First-principles data

Formula; System; Theory; Remark; Result
alpha-quartz silica; yttrium substituting for silicon, net spin 2 μB at charge +1 and 1 μB at charge 0; DD-r2SCAN; "it has rearranged away from the named sites; the same atoms are lower as another defect; from an extrapolated curve; such barriers missed their lab check, and real ones can be far lower"; classical activation energy for hole capture at charge 0, from the CC diagram 0.22 eV
one Ir atom on a substrate-free 1T-HfSe2 single layer with an isolated Se vacancy in the upper atomic plane of Se; where it lands from above; r2SCAN+rVV10; -; "Q_B(Ir) -1.15 e; shortest Ir–Hf interatomic distance 2.52 Å"
wurtzite AlN with 41.7% Sc on the cation sublattice; (0001) film at -1% biaxial strain, one quasi-random Al28Sc20N48 cell, single domain; r2SCAN+rVV10; not checked against measurements; "stiffness coefficient C11 304 GPa; stiffness coefficient C12 156 GPa; stiffness coefficient C13 140 GPa; stiffness coefficient C33 197 GPa; stiffness coefficient C44 94 GPa"
Ru(0001) with 1 ML of H in fcc hollow sites; bis(ethylcyclopentadienyl)ruthenium adsorbed, 1.01 nm² cell; RPBE//r2SCAN+rVV10; not checked against measurements; energy of molecular adsorption, with negative values meaning bound 0.28 eV